First-principles data

A (110) slab of Ti2RuCu [P4/mmm, tetragonal] (4.3 Å thick) was studied in DFT-r2SCAN, where its surface energy equals 2.02 J/m².

A (001) slab of ordered Zr0.5Ti0.5O2 [I41/a, tetragonal] (7.8 Å thick) was studied in DFT-PBE (remark: doubtful: it includes the strain energy of another functional's geometry), where its surface energy equals 0.79 J/m².

A (0001) slab of Gd2O3 [R-3c, rhombohedral] (5.0 Å thick) was studied in rigid-ion Morse (force field), where its surface energy equals 1.22 J/m².

A (11-20) slab of LiMg7 [P-6m2, hexagonal] (7.9 Å thick) was studied in MACE-MPA-0 (machine-learned potential), where its surface energy equals 0.68 J/m².

Within DFT-PBE, a (100) slab of Hf2Zr4C3N3 [C2/m, monoclinic] (4.9 Å thick) is found to have a surface energy of 3.23 J/m².

The (100) surface of TaV [P21/m] (8.3 Å film) was studied in DFT-PBE, where its surface energy equals 2.57 J/m².

Within DFT-PBEsol, a (100) slab of ordered Hf0.5Ti0.5Si [Pmn21, orthorhombic] (7.4 Å thick) is found to have a surface energy of 2.14 J/m².

Within MACE-MPA-0 (machine-learned potential), a (010) slab of IrPtGeSi [Pmn21, orthorhombic] (11.0 Å thick) is found to have a surface energy of 1.42 J/m².

A (110) slab of B2 MgAg (7.0 Å thick) was studied in DFT (LDA) (remark: doubtful: it includes the strain energy of another functional's geometry), where its surface energy equals 1.06 J/m².

Within MACE-MPA-0 (machine-learned potential), a (001) slab of IrCoSi2 [P21, monoclinic] (13.9 Å thick) is found to have a surface energy of 1.70 J/m².

A (10-10) slab of YSc2N3 [P-3m1, trigonal] (11.3 Å thick) was studied in DFT-PBEsol, where its surface energy equals 3.12 J/m².

Within DFT-PBEsol, a (0001) slab of C40 NbSi2 (6.6 Å thick) is found to have a surface energy of 2.51 J/m².

A (11-20) slab of WN2 [P63/mmc, hexagonal] (5.8 Å thick) was studied in PET-OMat-S (machine-learned potential), where its surface energy equals 3.17 J/m².

Within AM05, a (110) slab of NiRu [P4/mmm, tetragonal] (10.9 Å thick) is found to have a surface energy of 3.12 J/m².

Within DFT-r2SCAN, a (010) slab of ordered MgS0.5Te0.5 [Cm, monoclinic] (10.8 Å thick) (remark: doubtful: it includes the strain energy of another functional's geometry) is found to have a surface energy of 0.39 J/m².

The (001) surface of rock-salt BaO [Fm-3m] (8.4 Å film) was studied in DFT-PBE (remark: doubtful: it includes the strain energy of another functional's geometry), where its surface energy equals 0.32 J/m².

Within DFT-r2SCAN, a (101) slab of SrFe2As2 [I4/mmm, tetragonal] (7.4 Å thick) (remark: doubtful: it includes the strain energy of another functional's geometry) is found to have a surface energy of 1.40 J/m².

The (010) surface of Al5InAs6 [Cm] (18.3 Å film) was studied in DFT-PBE (remark: doubtful: it includes the strain energy of another functional's geometry), where its surface energy equals 0.70 J/m².

The (010) surface of MgLa6In [Cm] (5.6 Å film) was studied in DFT-PBE, where its surface energy equals 0.79 J/m².

A (100) slab of Co2NiAl [I4/mmm, tetragonal] (5.3 Å thick) was studied in DFT-PBE, where its surface energy equals 2.21 J/m².

Within SevenNet-0 (machine-learned potential), a (11-20) slab of CsBiF6 [R-3, rhombohedral] (12.4 Å thick) is found to have a surface energy of 0.05 J/m².

A (11-20) slab of ordered PtS0.5Se0.5Te [P3m1, trigonal] (7.8 Å thick) was studied in DFT-PBEsol, where its surface energy equals 1.01 J/m².

Within DFT-PBEsol, a (010) slab of ordered YGa0.5Al0.5N2 [Cm, monoclinic] (8.7 Å thick) is found to have a surface energy of 0.82 J/m².

A (11-20) slab of ordered InP0.5Sb0.5 [R3m, rhombohedral] (4.4 Å thick) was studied in DFT-PBE, where its surface energy equals 0.30 J/m².

Within MACE-MPA-0 (machine-learned potential), a (001) slab of IrGe [Pnma, orthorhombic] (9.4 Å thick) is found to have a surface energy of 1.33 J/m².

The (001) surface of Li4NH [I41/a] (9.8 Å film) was studied in CHGNet 0.3.0 (machine-learned potential), where its surface energy equals 0.53 J/m².

A (11-20) slab of GaAlNP [P3m1, trigonal] (3.5 Å thick) was studied in DFT-PBE (remark: doubtful: it includes the strain energy of another functional's geometry), where its surface energy equals 0.36 J/m².

A (11-20) slab of LiBiO3 [R-3c, rhombohedral] (8.1 Å thick) was studied in DFT-PBEsol, where its surface energy equals 1.17 J/m².

Within DFT-PBE, a (110) slab of TiSi [Fm-3m, cubic] (7.1 Å thick) (remark: doubtful: it includes the strain energy of another functional's geometry) is found to have a surface energy of 1.99 J/m².

Within DFT-PBEsol, a (001) slab of cotunnite-type SrH2 (14.4 Å thick) is found to have a surface energy of 0.62 J/m².

Within PBEsol+D3(BJ), a (11-20) slab of ordered Mg0.25Cd0.25Zn0.5O [P3m1, trigonal] (8.4 Å thick) (remark: doubtful: it includes the strain energy of another functional's geometry) is found to have a surface energy of 1.36 J/m².

Within DFT-PBE, a (010) slab of Hf2TiN3 [Immm, orthorhombic] (6.7 Å thick) is found to have a surface energy of 1.40 J/m².